Task: estimate the r2SCAN+D3(BJ) result for a substitutional Ti impurity at the Ta site (TiTa) (8-fold site) in Ta$_2$Se (space group P4/nmm, no. 129) (site fraction 1/16).
Answer: unit-cell parameter a 3.362 Å, lattice parameter c 9.892 Å, avg. dopant–NN distance (8 neighbors) 2.765 Å and atomic volume change ΔΩ/Ω$_0$ -0.483 %

Q: What does DFT-PBEsol give for Al$_2$Mg (space group Fd$\bar{3}$m, no. 227)?
A: The unit-cell parameter a is 7.629 Å.

Q: What does DFT-PBEsol give for Te substituting for As in Al2AsSb (space group P-4m2) (1 in 8)?
A: The unit-cell parameter a is 4.228 Å, the lattice parameter c is 5.877 Å, the avg. dopant–NN distance (4 neighbors) is 2.746 Å and the atomic volume change ΔΩ/Ω$_0$ is 1.427 %.

Q: What does DFT-PBEsol give for ordered Si$_{1.5}$Ge$_{0.5}$C (space group P2$_1$, no. 4)?
A: The unit-cell parameter a is 4.783 Å, the cell length b is 4.745 Å and the lattice parameter c is 7.385 Å.